K4Ru3Cl12 (space group R-3m) / r2SCAN+rVV10 / crystal density: 3.20 g/cm³ / E_compound − E_competing phases: 11 meV/atom / atomization energy per atom: 3.54 eV per atom
Co₄SiP₃ (space group Pm) / r2SCAN / crystal density: 6.57 g/cm³ / E_compound − E_competing phases: -17 meV/atom / atomization energy per atom: 4.73 eV per atom / D(EF): 0.31 per eV per atom
MgZrN2 (space group I41/amd) / r2SCAN / crystal density: 5.21 g/cm³ / atomization energy per atom: 5.85 eV per atom
LuPtGa (space group Pnma) / r2SCAN / crystal density: 13.14 g/cm³ / E_compound − E_competing phases: -72 meV/atom / atomization energy per atom: 5.47 eV per atom / D(EF): 0.44 per eV per atom
Sr₂(BH₄)₃Br (space group Cmcm) / r2SCAN / crystal density: 2.21 g/cm³ / E_compound − E_competing phases: 1 meV/atom / atomization energy per atom: 3.45 eV per atom
Pb₂PaO₄Cl (space group P4/mmm) / PBE / crystal density: 8.74 g/cm³ / E_compound − E_competing phases: -47 meV/atom / atomization energy per atom: 5.62 eV per atom
Tl₂GdO₂Cl (space group P3̄m1) / r2SCAN+rVV10 / crystal density: 8.66 g/cm³ / E_compound − E_competing phases: 129 meV/atom / atomization energy per atom: 4.69 eV per atom
Na₂CuNiO₄ (space group C2/m) / r2SCAN+U / crystal density: 4.66 g/cm³ / E_compound − E_competing phases: 27 meV/atom